First-principles data

Crystal  Symmetry  Case  Functional  Remark  Result
zircon ScVO4  -  (310) surface  r2SCAN  -  surface energy σ 0.77 J m⁻²
YHf3N4  Cmmm  -  r2SCAN  -  bulk modulus B_0 252 GPa
YV6Sn6  P6/mmm  (0001) surface  r2SCAN+rVV10  -  surface energy σ 1.64 J m⁻²
chalcopyrite MgSnAs2  I-42d  -  AFQMC on cohesion (with the RPA's size correction)  -  atomisation energy per atom calculated with AFQMC 3.127 eV per atom; ratio of the correlation contribution to the total cohesive energy 49 %
Ti3O  P-31c  -  r2SCAN  -  G-modulus 53 GPa; tensile modulus 144 GPa
Cs3SbS3  P213  (110) surface  r2SCAN+rVV10  -  surface energy σ 0.27 J m⁻²
Mn3C2  R-3c  -  r2SCAN  -  net magnetic moment μ 1.35 μB/atom
Hg2SiSe2S2  C2  -  r2SCAN+rVV10  the crystal is unstable  energy liberated on incorporation of O2 7.33 eV per molecule
Cd2Ge2As3P  C2  -  HSE06  -  calculated electronic band gap 0.82 eV
Zr7Ir3  P63mc  -  r2SCAN  -  enthalpy of formation -0.66 eV per atom
LaNiGe3  Cmmm  (011) surface, no spin  r2SCAN  -  vacuum work function 3.56 eV
Zr2Co2In  P4/mbm  -  r2SCAN+DMFT at 600 K with a fixed double counting  -  smaller of the magnetic-ion shares of the valence and conduction band edge states in DMFT, taken as 0 when no gap exists or a wide band sets it 0.00 %